DFT results

ε-Ti2N [P42/mnm] by DFT-r2SCAN → −ΔE_rxn with solid Ni 0.59 eV per Ni atom, first-step mass gain due to Ni uptake 26.7 %
NiTaSi [Pnma] by DFT-r2SCAN → −ΔE_rxn with solid Ni 0.38 eV per Ni atom, first-step mass gain due to Ni uptake 26.9 %